DFT results

At the DFT (r2SCAN) level, a (110)-cut slab of TiFe2Rh (approximately 8 Å thick, with Mn on the outermost Fe sites) (remark: doubtful) shows a net moment of 1.42 μB per atom.
At the r2SCAN+rVV10 level, Fe substituting for Rh in TiRhCo2 (P4/mmm) (1 in 8) shows a spin polarisation near the Fermi level of -80.78 % and a largest spin moment on one atom of 2.357 μB.
At the HISS+SOC level, LuBiO3 (Pnma) shows a calculated smallest direct gap of 4.071 eV and a hole mass (harmonic mean over directions) of 1.587 m_e.
At the HISS level, the (101) facet of Ti3Sb (I4/mcm) (film 7.0 angstroms in thickness) shows a work function of 3.62 eV.
At the SCAN+rVV10 level, the (110) facet of Ca2YZn3 (P4/mmm) (film 10.1 angstroms in thickness) shows a calculated band gap of 0.00 eV.
According to DFT (r2SCAN), the (11-20) facet of Nb2CN (P-6m2) (film 7.5 angstroms in thickness) has a mean distance to the nearest neighbour of 2.098 Å, a distance between the film's outermost nuclei of 6.072 Å and a shortest distance between two atoms of 1.986 Å.
At the DFT (r2SCAN) level, the (10-10) surface of MgLa3Zn4 (R-3m) (4.4 Å film) shows a surface energy of 0.97 J/m².
At the rev-vdW-DF2 level, Zn2Ga4Se5S3 (Pm) shows a mean distance from Se to its 3 nearest neighbours of 2.512 Å and a mean distance from S to its 3 nearest neighbours of 2.377 Å.